Calculated properties

1. Ca4Pt3Au in P4/mmm: r2SCAN meta-GGA optical dielectric constant (real part, 633 nm) -15, imaginary part of the dielectric function at 633 nm 17
2. Ni2AsTe in P-6m2: r2SCAN meta-GGA spectral extent of optical hyperbolicity 0.00 eV, average interband dielectric loss factor ε″ over the 800–2500 nm band 49
3. Ti6Nb3Zn in P21/m: r2SCAN meta-GGA ⟨q$_{Bader}$⟩(Ti) 0.69 e, ⟨q$_{Bader}$⟩(Nb) -0.98 e, ⟨q$_{Bader}$⟩(Zn) -1.22 e
4. zirconium vanadium palladium arsenide Zr$_{2}$VPd$_{4}$As$_{4}$ in #6: r2SCAN meta-GGA bulk resistivity times mean free path along the axis where the product is largest 131 ×10⁻¹⁶ Ω m²
5. Sr$_{2}$Au$_{6}$ZnSn intermetallic in #12: r2SCAN meta-GGA ⟨q$_{Bader}$⟩(Sr) 1.50 e, ⟨q$_{Bader}$⟩(Au) -0.64 e, ⟨q$_{Bader}$⟩(Zn) 0.46 e, ⟨q$_{Bader}$⟩(Sn) 0.39 e
6. La2PtSe in R-3m: r²SCAN+rVV10 bulk resistivity times mean free path along the axis where the product is largest 70.8 ×10⁻¹⁶ Ω m²
7. W3Ni3C in Fd-3m: r2SCAN meta-GGA electronic DOS at the Fermi energy 0.86 per eV per atom
8. BaGeP2 in I-42d: r²SCAN+rVV10 elastic constant C$_{11}$ 116 GPa, elastic constant C$_{12}$ 54.4 GPa, elastic constant C$_{13}$ 31.2 GPa, elastic constant C$_{33}$ 57.8 GPa, elastic constant C$_{44}$ 23.9 GPa, elastic constant C$_{66}$ 31.5 GPa
9. lithium gadolinium arsenide Li$_{3}$GdAs$_{2}$ in #164: r2SCAN meta-GGA shortest Li–As distance 2.55 Å, smallest lithium–lithium separation d$_{min}$ 2.64 Å, shortest Gd–As distance 3.00 Å
10. TiV$_{2}$W intermetallic in #216: r2SCAN meta-GGA orbital-resolved DOS at E$_{F}$ for Ti 3d (eV⁻¹ per Ti atom) 0.73, orbital-resolved DOS at E$_{F}$ for V 3d (eV⁻¹ per V atom) 0.81, orbital-resolved DOS at E$_{F}$ for W 5d (eV⁻¹ per W atom) 0.59
11. ruthenium molybdenum selenide RuMo$_{2}$Se$_{4}$ in #2: r²SCAN with spin–orbit coupling valence-band spin splitting 0.00 meV, valence-band spin-splitting constant 0.00 eV Å, CB spin splitting 0.00 meV, coefficient α of the linear-in-k spin splitting in the conduction band 0.00 eV Å
12. C$_{10}$H$_{12}$BrNO$_{4}$ in #2: r²SCAN+rVV10 occupation n_2p per C atom 2.8, centroid of the occupied C 2p PDOS (E$_{VBM}$ = 0) -4.26 eV, occupation n_1s per H atom 0.7, centroid of the occupied H 1s PDOS (E$_{VBM}$ = 0) -5.12 eV, occupation n_2p per O atom 4.4, centroid of the occupied O 2p PDOS (E$_{VBM}$ = 0) -2.91 eV